Calculated properties

Compound	Space group	Case	Method	Result	measured
AgGaSn2	No. 123	-	HSE06	calculated band gap 0.00 eV	-
La4GaPS2	No. 10	-	PET-OMat-S (machine-learned potential)	lowest optical-branch frequency at the BZ center (negative for an imaginary mode) 77.16 cm^-1	-
RuZn3	No. 47	-	HISS	near-Fermi-level density of states (DOS, window half-width ≈ 0.2 eV) 0.377 states/eV per atom; average Fermi velocity 6.837 10⁵ m/s	-
orthorhombic WO3	No. 60	+1% uniaxial strain along [100]	PBEsol	strain energy per atom 0.048 meV/atom; σ (uniaxial, tension positive) 0.127 GPa	-
ScPt	Cmcm	-	r²SCAN	calculated density 10.73 g cm⁻³; nearest-neighbor distance averaged over all atoms 2.694 angstrom; cell length a 3.405 angstrom; lattice parameter b 9.913 angstrom; c-axis length 4.404 angstrom; mean Sc-site bond distance (CN = 7) 2.809 angstrom	-
In3GaTe6	R3	-	r2SCAN+D3(BJ)-ATM	ΔE_f -0.29 eV per atom	-
AlSiCN	No. 156	-3% biaxial strain in the (11-20) plane	r²SCAN	atomic volume 9.9 Å³/atom	-
AgGaSe2	No. 122	on the lattice of AgGaS2	PBE0	calculated direct band gap 2.505 eV	unstrained AgGaSe2 (chalcopyrite, I-42d): band gap 1.8 eV (298 K)
TaSe2H	R3m	on the lattice of TaS2H	HSE06+D3	lowest optical-branch frequency at the BZ center (negative for an imaginary mode) 170.7 cm^-1	-
SnSi5C6	No. 25	-	GFN1-xTB (tight binding)	atomic volume 11.6 Å³/atom	-
ZnAs2	P-3m1	-	r²SCAN	calculated band gap 0.00 eV	ZnAs2 (P21/c): band gap 0.9 eV (298 K)
sphalerite ZnSe	-	+1% uniaxial strain along [110]	SCAN	strain energy per atom 0.386 meV/atom; σ (uniaxial, tension positive) 0.801 GPa	-